Within DFT-r2SCAN, a (110) slab of lithium indium tungstate in C2/c, No. 15 (top layer O, then O) is found to have a specific surface energy of 0.65 J/m². The (210) surface of Cd3BeTe4 in P-43m (ending in half a plane of Cd over Te, Cd (out of CdBe) and Te, from the bulk band edges) was studied in DFT-HSE06, where its electron affinity (EA) equals 3.22 eV. Within DFT-r2SCAN, a (111) slab of half-Heusler ZrCoBi (top layer Zr, then Co) is found to have a work function φ of 3.36 eV. Within r²SCAN+rVV10 with HSE06 band edges, Sr on Ca's site in SrCa2Te3 in Immm (in the growth that favours it most) is found to have a formation energy with the Fermi level at midgap of 0.05 eV. Within r²SCAN+rVV10, a (10-3) slab of VS3 in P21/m, No. 11 (top layer S (out of VS), then S, S, V (out of VS) and VS) is found to have a sphere-integrated magnetisation of the outermost vanadium atoms of 1.04 μ_B. Within DFT-r2SCAN, the (110) surface of Ba2Cu3P4 in Ibam (ending in P over Ba) is found to have a specific surface energy of 0.62 J/m². A (010) slab of Cs3HgBr5 in Pnma, No. 62 (top layer Cs, then Br) was studied in r²SCAN+rVV10, where its tensile surface stress τ averaged over in-plane directions equals -0.1 N/m. A (100) slab of chromium arsenate in Imma, No. 74 (top layer 2 O (out of 3 O), then 2 O, Cr2As2, 2 O, 3 O and CrAsO2, from the bulk band edges) was studied in DFT-HSE06, where its ionization potential (IP) equals 8.51 eV.